crystal, space group, case, lab value, theory, result
SrHg3Ga, I4mm, +0.75% uniaxial strain along [100], -, GGA-PBEsol, minimum optical phonon frequency ω_min at the Γ point (imaginary modes negative) 23.20 cm-1
sphalerite-type CdTe, -, +1.6% strain applied along the [110] axis, -, r2SCAN meta-GGA, minimum optical phonon frequency ω_min at the Γ point (imaginary modes negative) 133.8 cm-1
tetragonal Mo₂Al₃, "P4/m, no. 83", -, -, HSE06 hybrid DFT, minimum optical phonon frequency ω_min at the Γ point (imaginary modes negative) 137.6 cm-1
cubic AgIn₂, "Fm-3m, no. 225", -, -, PET-OMAD-S (machine-learned potential), minimum optical phonon frequency ω_min at the Γ point (imaginary modes negative) 104.5 cm-1
zinc blende InN, -, "(001) biaxial strain, ε = +1.2%", unstrained InN (P63mc): thermal conductivity 1.2 W/(cm K), r2SCAN meta-GGA, minimum optical phonon frequency ω_min at the Γ point (imaginary modes negative) 443.5 cm-1; Tr(κ_L)/3 at room temperature 117.4 W m⁻¹ K⁻¹; κ_L perpendicular to c at room temperature 117.7 W m⁻¹ K⁻¹; lattice contribution to the c-axis thermal conductivity at room temperature 116.9 W m⁻¹ K⁻¹; Tr(κ_L)/3 at room temperature with zero isotopic mass variance 119.0 W m⁻¹ K⁻¹
orthorhombic ordered PbSe₀.₈Te₀.₂, "Immm, no. 71", -, -, r2SCAN meta-GGA, minimum optical phonon frequency ω_min at the Γ point (imaginary modes negative) -26.07 cm-1
AcAg2BS4, I222, -1.2% uniaxial strain along [100], -, GGA-PBEsol, minimum optical phonon frequency ω_min at the Γ point (imaginary modes negative) 29.96 cm-1
cubic ordered In₀.₂₅Al₀.₇₅As, "P-43m, no. 215", -, -, r2SCAN meta-GGA, minimum optical phonon frequency ω_min at the Γ point (imaginary modes negative) 75.65 cm-1; Tr(κ_L)/3 at room temperature 31.67 W m⁻¹ K⁻¹; Tr(κ_L)/3 at room temperature with zero isotopic mass variance 31.76 W m⁻¹ K⁻¹